lithium fluoride, F vacancy hopping, rock-salt, 1+ charge state by r²SCAN -> migration barrier (one hop, over the shortest distance, 2.82 Å) 0.84 eV
rutile SnO2 (space group P42/mnm), Al on Sn's site next to In on Sn's site by PBE0 (remark: Al_Sn–In_Sn(+2) can rearrange into a lower defect; the host may rearrange around Al_Sn–In_Sn(+2); the host may rearrange around Al_Sn–In_Sn(+1)) -> transition level above valence band (+2/+1) 0.42 eV
ordered Hf0.875Zr0.125O2 (space group P1), Hf self-interstitial, in the growth that favours it most by r2SCAN with HSE06 band edges -> formation energy with Fermi level in mid gap 1.77 eV
GeMnO6Sn (110) surface (space group P42nm), terminated by 2 O over O, from the bulk band edges by HSE -> ionization potential 8.11 eV